[r²SCAN] Al8As7Sb in F-43m, C substituting for As, an ordered alloy, on the 24g site with 4 Al neighbours at a mean 2.47 Å: Bader charge of the C atom (defect charge -1) = -2.91 e